Computed values

When thallium lanthanum fluoride (TlLaF4) (Pnma) (temperature: 900, bands: hse06, carriers: electrons, doping: 19) is calculated with AMSET without the carriers' screening of phonons (r²SCAN's bands fitted to HSE06's, with spin-orbit coupling), the μ_e (AMSET, 900 K) is 2 cm²/(V s), the electron mobility μ_e at 900 K along the second-highest-mobility axis (AMSET) is 1 cm²/(V s), the relative contribution of polar optical phonons to electron scattering in the pure crystal at 900 K is 97 %, the 1/τ_POP (electrons, pure crystal, 900 K) is 1307.6 per ps, the electron mobility at n = 10¹⁹ cm⁻³ and 900 K (AMSET) is 2 cm²/(V s) and the electrical conductivity at an electron concentration of 10¹⁹ cm⁻³ and 900 K (AMSET) is 3 S/cm.
We ran AMSET without the carriers' screening of phonons (r²SCAN's bands fitted to HSE06's, with spin-orbit coupling) on chalcopyrite-type zinc germanium diphosphide and found that its μ_e (AMSET, 900 K) is 97 cm²/(V s), its maximum n-type power factor at 900 K (AMSET) is 82.8 μW/(cm K²), its AMSET-predicted Seebeck coefficient α at 900 K for 10¹⁹ cm⁻³ electron doping is -459 μV K⁻¹, its peak dimensionless figure of merit for electron carriers at 900 K with an assumed phonon thermal conductivity κ_ph is 2.35, its electron mobility μ_e at 900 K along the second-highest-mobility axis (AMSET) is 84 cm²/(V s) and its 1/τ_POP (electrons, pure crystal, 900 K) is 36.7 per ps.
When epsilon-silver vanadium oxide (C2/m) is calculated with AMSET without the carriers' screening of phonons (r²SCAN's bands fitted to HSE06's, with spin-orbit coupling), the μ_e (AMSET, 900 K) is 1 cm²/(V s), the maximum n-type power factor at 900 K (AMSET) is 3.0 μW/(cm K²), the AMSET-predicted Seebeck coefficient α at 900 K for 10¹⁹ cm⁻³ electron doping is -526 μV K⁻¹, the peak dimensionless figure of merit for electron carriers at 900 K with an assumed phonon thermal conductivity κ_ph is 0.24, the electron mobility μ_e at 900 K along the second-highest-mobility axis (AMSET) is 0.0 cm²/(V s) and the 1/τ_POP (electrons, pure crystal, 900 K) is 857.4 per ps.
When wurtz-kesterite Li2ZnSnS4 is calculated with AMSET without the carriers' screening of phonons (r²SCAN's bands fitted to HSE06's, with spin-orbit coupling), the μ_e (AMSET, 900 K) is 7 cm²/(V s), the maximum n-type power factor at 900 K (AMSET) is 3.2 μW/(cm K²), the AMSET-predicted Seebeck coefficient α at 900 K for 10¹⁹ cm⁻³ electron doping is -384 μV K⁻¹, the peak dimensionless figure of merit for electron carriers at 900 K with an assumed phonon thermal conductivity κ_ph is 0.24, the electron mobility μ_e at 900 K along the second-highest-mobility axis (AMSET) is 7 cm²/(V s) and the 1/τ_POP (electrons, pure crystal, 900 K) is 324.4 per ps.
We ran AMSET without the carriers' screening of phonons (r²SCAN's bands fitted to HSE06's, with spin-orbit coupling) on magnesium cadmium zinc selenide (Mg2CdZn2Se5) (Imm2) and found that its μ_e (AMSET, 900 K) is 53 cm²/(V s), its maximum n-type power factor at 900 K (AMSET) is 4.2 μW/(cm K²), its AMSET-predicted Seebeck coefficient α at 900 K for 10¹⁹ cm⁻³ electron doping is -221 μV K⁻¹, its peak dimensionless figure of merit for electron carriers at 900 K with an assumed phonon thermal conductivity κ_ph is 0.30, its electron mobility μ_e at 900 K along the second-highest-mobility axis (AMSET) is 51 cm²/(V s) and its 1/τ_POP (electrons, pure crystal, 900 K) is 166.5 per ps.
When magnesium zinc selenide (MgZn3Se4) (I-42m) is calculated with AMSET without the carriers' screening of phonons (r²SCAN's bands fitted to HSE06's, with spin-orbit coupling), the μ_e (AMSET, 900 K) is 69 cm²/(V s), the maximum n-type power factor at 900 K (AMSET) is 4.7 μW/(cm K²), the AMSET-predicted Seebeck coefficient α at 900 K for 10¹⁹ cm⁻³ electron doping is -213 μV K⁻¹, the peak dimensionless figure of merit for electron carriers at 900 K with an assumed phonon thermal conductivity κ_ph is 0.33, the electron mobility μ_e at 900 K along the second-highest-mobility axis (AMSET) is 68 cm²/(V s) and the 1/τ_POP (electrons, pure crystal, 900 K) is 133.4 per ps.
When indium aluminum phosphide (In2AlP3) (I-4m2) is calculated with AMSET without the carriers' screening of phonons (r²SCAN's bands fitted to HSE06's, with spin-orbit coupling), the μ_e (AMSET, 900 K) is 90 cm²/(V s), the maximum n-type power factor at 900 K (AMSET) is 42.5 μW/(cm K²), the AMSET-predicted Seebeck coefficient α at 900 K for 10¹⁹ cm⁻³ electron doping is -341 μV K⁻¹, the peak dimensionless figure of merit for electron carriers at 900 K with an assumed phonon thermal conductivity κ_ph is 1.07, the electron mobility μ_e at 900 K along the second-highest-mobility axis (AMSET) is 108 cm²/(V s) and the 1/τ_POP (electrons, pure crystal, 900 K) is 62.2 per ps.
We ran AMSET without the carriers' screening of phonons (r²SCAN's bands fitted to HSE06's, with spin-orbit coupling) on BeSiAsP (Cc) and found that its μ_e (AMSET, 900 K) is 115 cm²/(V s), its maximum n-type power factor at 900 K (AMSET) is 64.0 μW/(cm K²), its AMSET-predicted Seebeck coefficient α at 900 K for 10¹⁹ cm⁻³ electron doping is -441 μV K⁻¹, its peak dimensionless figure of merit for electron carriers at 900 K with an assumed phonon thermal conductivity κ_ph is 2.24, its electron mobility μ_e at 900 K along the second-highest-mobility axis (AMSET) is 110 cm²/(V s) and its 1/τ_POP (electrons, pure crystal, 900 K) is 28.4 per ps.